## a free-standing (011) film of 8 cation layers cut from polar orthorhombic (Pca21) ZrO2, polar axis c, with 3 HCl taken up on each face per 38 Å² cell
r²SCAN+rVV10 results
remark: not checked against measurements; it may have no barrier to the lower form; only metastable
interlayer spacing between cation layers 7 and 8 (numbered from the positively polarized surface): 1.783 angstrom